DFT-PBE gives Sr3Zr2NbO9 (space group P-3m1) (uniaxially strained by +1.5% along [11-20]) an elastic strain energy of 1.762 meV atom⁻¹ and a σ_uniaxial (tensile > 0) of 2.689 GPa.
DFT (LDA) gives In3Ga2As5 (space group Cm) (-1% biaxial strain in the (100) plane) an elastic strain energy of 1.959 meV atom⁻¹ and a mean in-plane stress (negative in compression) of -1.248 GPa.
MACE-MPA-0 (machine-learned potential) gives Zn2HfSnO6 (space group R3) ((10-10)-plane biaxial strain: -0.8%) an elastic strain energy of 1.134 meV atom⁻¹ and a mean in-plane stress (negative in compression) of -1.893 GPa.
MACE-MPA-0 (machine-learned potential) gives hcp Ni (space group P63/mmc) (+1.6% uniaxial strain along [1-100], other dimensions held) an elastic strain energy of 2.752 meV atom⁻¹ and a σ_uniaxial (tensile > 0) of 4.962 GPa.
DFT-PBEsol predicts that SiO2 (space group P1) ((001)-plane biaxial strain: +2%) has an elastic strain energy of 3.658 meV atom⁻¹ and a mean in-plane stress (negative in compression) of 1.974 GPa.
DFT-PBE predicts that Ba2TiSnO6 (space group P4mm) ((001)-plane biaxial strain: +0.5%) has an elastic strain energy of 0.527 meV atom⁻¹ and a mean in-plane stress (negative in compression) of 1.372 GPa.
DFT-PBE gives Pb2ZrSnO6 (space group Pmm2) (uniaxially strained by -0.75% along [100]) an elastic strain energy of 0.537 meV atom⁻¹ and a σ_uniaxial (tensile > 0) of -1.417 GPa.
r2SCAN+D3(BJ)-ATM predicts that ordered Mg0.5Zn0.5O (space group R3m) ((0001)-plane biaxial strain: -1.2%) has an elastic strain energy of 2.878 meV atom⁻¹ and a mean in-plane stress (negative in compression) of -3.299 GPa.
rev-vdW-DF2 gives ordered GeS0.25Se0.75 (space group Pm) (+2% axial strain along [100] at fixed cross-section) an elastic strain energy of 0.942 meV atom⁻¹ and a σ_uniaxial (tensile > 0) of 0.691 GPa.
GFN1-xTB (tight binding) predicts that gamma-Si3N4 ((001)-plane biaxial strain: +1.6%) has an elastic strain energy of 7.159 meV atom⁻¹ and a mean in-plane stress (negative in compression) of 7.734 GPa.
PET-OMat-S (machine-learned potential) predicts that PtNi3Ge2Si2 (space group Pm) (uniaxially strained by -4.5% along [001]) has an elastic strain energy of 8.410 meV atom⁻¹ and a σ_uniaxial (tensile > 0) of -4.427 GPa.
DFT-HSE06 gives TiSiO4 (space group F-43m) (+2.4% shear strain between [110] and [001]) (remark: doubtful: it includes the strain energy of another functional's geometry) an elastic strain energy of 1.489 meV atom⁻¹.
MACE-MPA-0+D3(BJ) (machine-learned potential) gives SrSnO3 (space group P4/mbm) (-2.25% biaxial strain in the (001) plane) an elastic strain energy of 12.13 meV atom⁻¹ and a mean in-plane stress (negative in compression) of -6.726 GPa.
DFT-PBE gives Ba2ZrSi2O8 (space group P4bm) ((001)-plane biaxial strain: -1.5%) an elastic strain energy of 4.444 meV atom⁻¹ and a mean in-plane stress (negative in compression) of -2.934 GPa.
rev-vdW-DF2 predicts that GeSb2Se2Te2 (space group R3m) (+2% uniaxial strain along [11-20], other dimensions held) has an elastic strain energy of 2.720 meV atom⁻¹ and a σ_uniaxial (tensile > 0) of 1.524 GPa.
PET-OMAD-S+D3(BJ) (machine-learned potential) gives Bi4Te2Se (space group R-3m) (uniaxially strained by +1.6% along [1-100]) an elastic strain energy of 0.356 meV atom⁻¹ and a σ_uniaxial (tensile > 0) of 0.316 GPa.
PET-OMat-S (machine-learned potential) gives 21R-SiC (space group R3m) ((10-10)-plane biaxial strain: -0.8%) an elastic strain energy of 2.287 meV atom⁻¹ and a mean in-plane stress (negative in compression) of -4.406 GPa.
bond-order (force field) predicts that ordered Cd0.5Zn0.5Te (space group P3m1) ((0001) in-plane biaxial strain of +1.6%, no out-of-plane cell relaxation) has an elastic strain energy of 5.407 meV atom⁻¹ and a mean in-plane stress (negative in compression) of 1.643 GPa.
PET-OMAD-S (machine-learned potential) predicts that Ag (space group R-3m) (+3% axial strain along [1-100] at fixed cross-section) has an elastic strain energy of 6.812 meV atom⁻¹ and a σ_uniaxial (tensile > 0) of 4.363 GPa.
rigid-ion Morse (force field) gives rhombohedral BaTiO3 (space group R3m) ((0001)-plane biaxial strain: +4.5%) (remark: doubtful) an elastic strain energy of 54.55 meV atom⁻¹ and a mean in-plane stress (negative in compression) of 13.95 GPa.
PET-OMat-S (machine-learned potential) gives calcite-type ScBO3 (space group R-3c) (+1.2% shear deformation between [0001] and [1-100]) an elastic strain energy of 0.297 meV atom⁻¹ and a shear stress τ of 0.784 GPa.
SevenNet-l3i5+D3(BJ) (machine-learned potential) gives YSc5In2N8 (space group R3m) (uniaxially strained by +1.5% along [11-20]) an elastic strain energy of 2.400 meV atom⁻¹ and a σ_uniaxial (tensile > 0) of 4.221 GPa.
SevenNet-l3i5 (machine-learned potential) gives Mn2FeNi (space group P4mm) (+3% uniaxial strain along [100]) an elastic strain energy of 7.064 meV atom⁻¹ and a σ_uniaxial (tensile > 0) of 6.322 GPa.
GFN1-xTB (tight binding) gives ordered Sn0.125Si0.875 (space group Cm) (+4.5% axial strain along [100] at fixed cross-section) an elastic strain energy of 18.90 meV atom⁻¹ and a σ_uniaxial (tensile > 0) of 5.532 GPa.